When Hf2BiNaO6 (R3) (+1% strain applied along the [11-20] axis) is calculated with r2SCAN (remark: without LO-TO splitting), the highest zone-center phonon is 795 cm-1.
When RbYF4 (P4/mmm) is calculated with r2SCAN, the volume is 16.2 Å³/atom.
We ran PET-OMAD-S (machine-learned potential) on Ag2HgSnTe4 (I-42m) and found that its shear modulus (Hill average) is 11.96 GPa, its Young's modulus (Hill average) is 32.71 GPa, its elastic constant C11 is 50.49 GPa, its elastic constant C12 is 36.96 GPa, its elastic constant C13 is 36.46 GPa and its elastic constant C33 is 49.51 GPa.
When Zn2CuPd (P4/mmm) is calculated with rev-vdW-DF2, the formation energy is -0.31 eV/atom.
Experiment gives unstrained Ga2Se3 (β, Cc) a band gap of 1.98 eV (300 K, electrical). We ran HSE06 on β-Ga2Se3 (Cc) (+0.8% biaxial strain in the (001) plane) and found that its calculated smallest direct gap is 2.078 eV, its energy relative to the unstrained cell is 0.715 meV/atom and its mean in-plane stress, positive in tension is 0.552 GPa.
We ran r2SCAN-L on Ru2HfB2 (I4/mmm) (pressure: 4 GPa) and found that its density of states within about 0.2 eV of the Fermi level is 0.610 states/eV per atom.
We ran r2SCAN on V4Nb2N3 (C2) and found that its density of states within about 0.4 eV of the Fermi level is 0.563 states/eV per atom, its highest zone-centre vibration of the computed cell is 705.7 cm⁻¹ and its energy of mixing from Nb2N and V2N in the P-31m structure is 63.18 meV/atom.
When ZrNbCGa (P-3m1) is calculated with PBEsol, the elastic constant C33 is 265.4 GPa, the elastic constant C44 is 116.2 GPa, the Poisson's ratio (Hill average) is 0.225, the longitudinal speed of sound in a polycrystal is 6.527 km/s, the transverse speed of sound in a polycrystal is 3.887 km/s and the elastic Debye temperature is 515.7 K.